Computed values

When a neutral Ge vacancy in Ba4Ga3Ge (Pmm2) (32-atom cell, from the pure elements) is calculated with SevenNet-0 (machine-learned potential), the defect formation enthalpy ΔH_f is 1.47 eV.